{"compound": "Cu₂O(100) with 5.6 bridging OH/nm² (model of native copper oxide)", "system": "reaction O-H* + Ru(EtCp)(dmpd) → O-Ru(EtCp)* + Hdmpd (Ru(EtCp)(dmpd) = (2,4-dimethylpentadienyl)(ethylcyclopentadienyl)ruthenium), 1.43 nm² periodic slab model", "method": "HSE06-D3(BJ)//r2SCAN+rVV10", "remark": "not checked against measurements", "reaction energy from the separated reactants to the adsorbed products [eV]": -0.22, "energy of the separated products relative to the separated reactants [eV]": 0.62, "desorption energy of the gaseous by-product [eV]": 0.83}
{"compound": "gas-phase reaction Y(Me-amd)3 + H2O → Y(OH)(Me-amd)2 + HMe-amd", "system": "Me-amd: N,N'-dimethylacetamidinato", "method": "transition-state theory on ωB97M(2)//PBE0-D3(BJ)", "remark": "not checked against measurements; the saddle lies below the separated products; the reactants first form a complex; the barrier from the reactants' complex may be much higher", "log10 of the rate per molecule in s⁻¹ at a co-reactant partial pressure of 100 Pa and 200 °C": 6.5, "log10 of the rate per molecule in s⁻¹ at a co-reactant partial pressure of 100 Pa and 300 °C": 6.3, "log10 of the rate per molecule in s⁻¹ at a co-reactant partial pressure of 100 Pa and 400 °C": 5.6}
{"compound": "amorphous InGaZnO4 of low density (5.24 g/cm³)", "system": "Ga atom (bonded to 4 O; 3.81 Å from the defect) at an O vacancy holding one H (charge -1; as H on metal; the missing O was bonded to 2 Ga and 2 Zn; nearest metals Ga at 1.8 Å, Zn at 2.5 Å, Ga at 2.9 Å, In at 3.3 Å and Zn at 3.5 Å)", "method": "r²SCAN", "remark": "such values missed their lab check; a learned potential made the glass; it may ionize in a larger cell; metals trap two of the electrons, and in HSE06 such forms are almost never as stable as charge +1; includes a lasting rearrangement of the glass", "nuclear quadrupole coupling constant C_Q of ⁷¹Ga [MHz]": 16.8, "quadrupolar asymmetry parameter ηQ": 0.79}
{"compound": "aqueous half-reaction [Cu(OH)4]⁻ + H⁺ + e⁻ ⇌ [Cu(OH)3(H2O)]⁻", "method": "PBE0-D3(BJ)/SMD//B3LYP-D4 with no outer waters", "remark": "the same calculation in ωB97M-V/SMD missed its lab check; the method's mean absolute error on like measurements is 0.38 V", "standard redox potential (vs. SHE) [V]": 1.47}
{"compound": "bare NiSi(010), in the setting Pnma, whose b is the shortest axis", "system": "C atom (bonded to 3 H and C; 3.0 Å above the adsorbate-free surface's top heavy atom; one of 2 alike) of intact adsorbed AlEt3, coverage 0.89 per nm²", "method": "RPBE ΔSCF on r2SCAN+rVV10 geometries", "remark": "its lab check passed, but had no case like this; the thin slab distorts; the surface is metastable, as it has a lower form; at best metastable, as a reacted form is lower", "binding energy of the C 1s photoemission line (zero at the Fermi level, calibrated using one measured line) [eV]": 284.18}
{"compound": "rutile TiO2", "system": "(001) film at -2% biaxial strain, space group P42/mnm, the ideal rutile cell's axes a ≤ b", "method": "r2SCAN+rVV10", "remark": "not checked against measurements", "unit-cell dimension a [angstrom]": 4.492, "unit-cell edge length b [angstrom]": 4.492, "c lattice parameter [angstrom]": 2.992, "V/f.u. [Å3]": 30.19}
{"compound": "wurtzite GaN:Zr with 6.25% cation-site substitution and 2.08% of cation sites vacant for charge compensation", "system": "cell and ions relaxed to zero stress, one Ga₄₄Zr₃N₄₈ SQS cell, single ferroelectric domain", "method": "HSE", "remark": "the same calculation in r2SCAN+rVV10 missed its lab check", "d33 [pm/V]": 3.5, "d31 [pm/V]": -1.6, "d15 [pm/V]": -3.3, "d33,f piezo coefficient of a clamped thin film (c-axis direction) [pm/V]": 2.60}
{"compound": "clean W(110) surface", "system": "reaction Mo(NtBu)2(NMe2)2 → Mo(NtBu)2(NMe2)* + NMe2* (Mo(NtBu)2(NMe2)2 = bis(tert-butylimido)bis(dimethylamido)molybdenum) at a full inhibitor layer of butylphosphonic acid (bound by BuPO3H2 → PC4H10O3* + ½ H2; 5.4 per nm²), less one molecule per cell,, surface cell area 1.48 nm², p = 10 Pa", "method": "transition-state theory on optB88-vdW//r2SCAN+rVV10", "remark": "not checked against measurements; from a constrained structure, not a true saddle; its electronic state is in doubt; the final products' energy is unknown; the inhibitors move aside, over an unknown barrier; the reference layer relaxed to a lower form; with estimated vibrations", "log10 of the net turnover frequency in s⁻¹ at 150 °C, neglecting competing reactions": -106.4, "log10 of the net turnover frequency in s⁻¹ at 250 °C, neglecting competing reactions": -87.3, "log10 of the net turnover frequency in s⁻¹ at 350 °C, neglecting competing reactions": -74.3}
{"compound": "δ′-NbN", "space_group": "P63/mmc", "system": "r2SCAN structure", "method": "r2SCAN + Boltzmann transport with a constant mean free path", "remark": "this method missed its lab check", "single-band carrier concentration at 295 K from the absolute value of the mean RH [×10²² cm⁻³]": 1.29, "μ_Hall/ℓ (T = 295 K, MFP ℓ in nm) [cm2/V·s]": 1.94}
{"compound": "the gas-phase dissociative ionization e⁻ + SiClBrI → SiClI⁺ + Br + 2 e⁻", "method": "PBE0-D3(BJ)//ωB97X-D3(BJ)", "remark": "not checked against measurements", "thermodynamic threshold energy at 0 K [eV]": 11.36}
{"compound": "reaction Al(EtCp)I* → AlI* + (EtCp)* on Al/Ir-terminated IrAl(110)", "method": "harmonic transition-state theory on optB88-vdW//rev-vdW-DF2", "remark": "the same calculation in rev-vdW-DF2 missed its lab check on barriers", "decadic logarithm of the forward rate coefficient in s⁻¹ at 200 °C": 11.2, "decadic logarithm of the forward rate coefficient in s⁻¹ at 300 °C": 11.6, "decadic logarithm of the forward rate coefficient in s⁻¹ at 400 °C": 11.9, "log₁₀(k_−1/s⁻¹), reverse step, per site with θ = 1 for each reacting adsorbate, T = 300 °C": 10.9}
{"compound": "Cl_O in amorphous In-Ga-Zn-O (In:Ga:Zn = 1:1:2)", "system": "site-averaged value", "method": "HSE06 (relaxed in HSE06)", "remark": "a learned potential made the glass; not checked against measurements", "reaction energy ΔE for V_O (charge +2) + ½Cl₂ → filled site (charge +1) with EF at the conduction band minimum (negative if favourable) [eV]": -2.25}
{"compound": "gas-phase dissociative ionization e⁻ + TiCl3(NEtMe) → TiCl3 + NEtMe⁺ (rearranged) + 2 e⁻", "method": "r2SCAN-D4//ωB97X-D3(BJ)", "remark": "not checked against measurements", "thermodynamic threshold energy at 0 K [eV]": 8.55}
{"compound": "α-cristobalite SiO2(101) with 4.9 single silanols per nm²", "system": "N atom (bonded to 2 C and Al; accepting an H bond from O; one of 2 alike) of intact adsorbed Al(NMe2)3, coverage 0.61 per nm²", "method": "r2SCAN ΔSCF on r2SCAN+rVV10 geometries", "remark": "its lab check passed, but had no case like this; at best metastable, as a reacted form is lower", "EB(N 1s) (adsorbate-free surface E_vac = 0, calibrated to one experimental line) [eV]": 403.56}
{"compound": "aqueous cleavage of the Si-Si bond of Si(OSiH3)(SiH3)2-SiH3 (a cluster model of silicon under its native oxide) by HF", "system": "associative pathway, 3 additional explicit waters, etchant concentration 1 mol/L", "method": "ωB97M-V/C-PCM//B3LYP-D4", "remark": "this method missed its lab check; the change with temperature is unreliable", "common logarithm of the transition-state theory (TST) rate per bond per second in 1 molar etchant at 80 °C": -4.8}
{"compound": "O vacancy in the vicinity of the a-InGa₃Zn₂O₈/a-HfO₂ interface", "system": "0.7 Å into the amorphous InGa3Zn2O8 from interface 2, total charge +1, reaction: H in the O vacancy → the vacancy + H on a nearby anion", "method": "HSE06 + transition-state theory with a kT/h prefactor", "remark": "one path at one site in one model; may include a change elsewhere in the stack; not checked against measurements", "common logarithm of the forward rate coefficient in s⁻¹, with zero-point correction, at 125 °C": -1.0, "common logarithm of the forward rate coefficient in s⁻¹, with zero-point correction, at 400 °C": 4.9}
{"compound": "CH₃CHCHC(CH₃)O* on Al/Rh-terminated RhAl(110)", "method": "rev-vdW-DF2", "remark": "this method missed its lab check", "adsorbate binding energy (negative = attractive) [eV]": -1.73, "formation energy relative to CH₄(g), H₂O(g) and H₂(g) [eV]": 3.66}
{"compound": "amorphous In-Ga-Zn-O (In:Ga:Zn = 2:2:1)", "system": "O atom (bonded to 3 In and 1 Ga; to 2 In and 1 Ga without the defect; 3.49 Å from the defect) at interstitial H (charge +1; as a hydroxyl; nearest metals Zn at 2.3 Å, In at 2.5 Å, Zn at 2.6 Å, In at 2.6 Å and In at 2.8 Å)", "method": "HSE06 on r2SCAN geometries", "remark": "such values missed their lab check; a learned potential made the glass", "¹⁷O QCC (C_Q) [MHz]": -3.70}
{"compound": "clean Ru(0001) surface", "system": "reaction MoO2Cl2 → MoO2Cl* + Cl* at a full inhibitor layer of acetylacetone (enol) (bound by Hacac → C5H7O2* + ½ H2; 2.5 per nm²), less one molecule per cell,, 1.57 nm² periodic slab model", "method": "rev-vdW-DF2//r2SCAN+rVV10", "remark": "not checked against measurements", "reaction energy from the separated reactants to the adsorbed products [eV]": -2.98}
{"compound": "Ga-Zn-O in the amorphous phase (Ga:Zn at. ratio 1:1)", "system": "O atom (bonded to 3 Zn; 3.20 Å from the defect) at an O vacancy (charge 0; the missing O was bonded to 1 Ga and 3 Zn; nearest metals Zn at 1.5 Å, Ga at 1.7 Å, Zn at 1.8 Å, Zn at 2.5 Å and Ga at 3.3 Å)", "method": "r²SCAN", "remark": "such values missed their lab check; a learned potential made the glass", "¹⁷O QCC (C_Q) [MHz]": 4.51, "quadrupolar asymmetry parameter ηQ": 0.32}
{"compound": "α-quartz GeO2", "space_group": "P3121", "system": "interstitial Cu", "method": "DD-RSH-CAM", "remark": "a lower state may be missing; less sure for a partly filled d or f shell; the carriers may be the host's own; a charge may not be stable; the host's gap may be too wide; this method missed its lab check", "triple donor level (3+/2+) above Ev [eV]": 0.68, "triple donor level (3+/2+) below Ec [eV]": 7.99}
{"compound": "Na + K system (two neutral atoms in free space)", "system": "zero of energy at infinitely separated atoms, lowest electronic state obtained", "method": "scalar-relativistic PBE0", "remark": "not checked against measurements", "pair potential V(r) at r = 0.4 Å [eV]": 1005.8, "pair potential V(r) at r = 0.45 Å [eV]": 750.6, "pair potential V(r) at r = 0.5 Å [eV]": 554.2, "pair potential V(r) at r = 0.6 Å [eV]": 313.2, "pair potential V(r) at r = 0.7 Å [eV]": 190.2, "pair potential V(r) at r = 0.8 Å [eV]": 123.5}
{"compound": "aqueous reaction Si(NHSiH₃)₃-NH₂ + F⁻ (Si–N cleavage, SiN_x cluster model)", "system": "associative pathway, 3 additional explicit waters, etchant concentration 1 mol/L", "method": "ωB97M-V/SMD//B3LYP-D4", "remark": "this method missed its lab check; in ωB97M-V/SMD it lies below a neighboring minimum, so is no barrier from that side", "ΔG‡(TS2, H transfer) measured from the separated reactants at 25 °C [kJ/mol]": 38.5}
{"compound": "monoclinic hafnium(IV) oxide", "system": "point defect Ir_Hf, total spin moment of 3 μB in the +2 charge state and 2 μB in the +1 charge state, with a metastable structure in the +1 charge state", "method": "HSE06 + one-dimensional multiphonon theory", "remark": "the spin is unsure; the host also self-traps holes; such values missed their lab check badly, and real capture can be far faster", "direct NMP hole capture cross section, 300 K, charge state +1 [cm²]": 2.6e-18, "direct NMP hole capture cross section, 150 K, charge state +1 [cm²]": 3.6e-19, "direct NMP hole capture cross section, 450 K, charge state +1 [cm²]": 6e-18, "nonradiative hole capture coefficient at 300 K, direct multiphonon emission, for a centre initially in charge state +1 [cm³/s]": 1.7e-11, "local Arrhenius activation energy of the cross-section for capturing a hole at charge +1, near 300 K [eV]": 0.06}